Computed values

| crystal | space group | case | method | remark | result |
|---|---|---|---|---|---|
| InGaZnO4 in the amorphous state | - | O atom (bonded to 2 In and 2 Zn; 2.74 Å from the defect) at an O vacancy (charge 0; the missing O was bonded to 1 In and 2 Ga; nearest metals Ga at 1.6 Å, Ga at 1.8 Å, In at 2.3 Å, Zn at 2.9 Å and Zn at 3.0 Å) | LAK on r²SCAN geometries | such values missed their lab check; a learned potential made the glass | quadrupole coupling C_Q of ¹⁷O -2.61 MHz |
| a-SiO2 slab with 4.1 surface OH per nm² | - | reaction O-H* + Ru(chd)(CO)3 → O-Ru(CO)3(chd·H)* (Ru(chd)(CO)3 = tricarbonyl(1,3-cyclohexadiene)ruthenium) at a full inhibitor layer of bis(dimethylamino)dimethylsilane (bound by SiMe2(NMe2)2 + H* → SiC4H12N* + C2H7N; 2.1 per nm²), less one molecule per cell,, 10 Pa gas pressure, 1.45 nm² cell | transition-state theory on rev-vdW-DF2//r²SCAN+rVV10 | not checked against measurements; an unconfirmed saddle; one patch of a glass that a learned potential made; the reference layer relaxed to a lower form; the slab has a lower form; with estimated vibrations | log10 of the rate constant of the reaction from the adsorbed state in s⁻¹ (250 °C) -0.5 |
| CH3C(O)NCH* + O* → CH3C(O)NC* + OH* step on the (0001) surface of Ru | - | - | rev-vdW-DF2 | not checked against measurements | reaction energy (each species adsorbed separately) 0.46 eV |
| a-HfO2 slab with 6.7 surface OH per nm² | - | reaction O-H* + Hf(MeCp)2Me(OMe) → O-Hf(MeCp)2Me* + MeOH (Hf(MeCp)2Me(OMe) = methoxo(methyl)bis(methylcyclopentadienyl)hafnium) at a full inhibitor layer of butylphosphonic acid (bound by BuPO3H2 + OH* → PC4H10O3* + H2O; 3.3 per nm²), A = 1.19 nm² per cell | rev-vdW-DF2//r²SCAN+rVV10 | not checked against measurements; a spectator ligand has slipped on or left its metal; one patch of a glass that a learned potential made | reaction energy (from the separated reactants to the adsorbed products) 2.53 eV; reaction energy (from the separated reactants to the separated products) 2.08 eV |
| theta-aluminium oxide | C2/m | F-on-O substitution, charge 0, spin 1/2, on the O site with 3 Al at a mean 1.79 Å, about Cs symmetry, nucleus: Al with 1 F at 1.81 Å and 5 O at 1.82 to 2.00 Å, 3.51 Å from the atom with the most spin | DD-PBE0 on HSE06 geometries | this charge is never the stable one | quadrupole coupling eQVzz/h of ²⁷Al 4.35 MHz; net spin on the atom (in its Voronoi cell) 0.008 electrons |
| O-site F dopant in amorphous InGaZnO (In/Ga/Zn = 4/2/3) | - | O site with d(O–Ga) = 1.88 Å, d(O–Zn) = 2.05, 2.06 Å and d(O–In) = 2.41 Å in the defect-free cell, εF at CBM, μ = ½E(F2) and ½E(O2) | DFT (r2SCAN) | a learned potential made the glass; not checked against measurements; one site in one model | formation energy (charge +1) -0.66 eV |
| gas-phase dissociative ionization e⁻ + SiH2(NMe2)2 → SiH(NMe2)2⁺ + H + 2 e⁻ | - | - | ωB97M-V//ωB97X-D3(BJ) | not checked against measurements | thermochemical threshold energy at 0 K 9.28 eV |
| gaseous Cr(acac)⁻ | - | septet, anion of: (acetylacetonato)chromium | ωB97M-V//ωB97X-D3(BJ) | the quintet is spin-contaminated, so the true gap may differ much | electronic energy of the quintet relative to the septet 0.17 eV |